DFT results

Q: What does DFT (r2SCAN) give for the V_N⁰ defect in triclinic Ca4ReN4 (#2)?
A: The change of the net moment by a vacancy is 0.97 μB.